Calculated properties

the CaZn2As2 (11-20) surface (P-3m1, trigonal) (8.4 Å film) was studied in PBE, where its ⟨d_NN⟩ equals 2.593 Å, its slab thickness d between the centres of the outermost atoms equals 6.616 Å and its minimum nearest-neighbour distance equals 2.482 Å.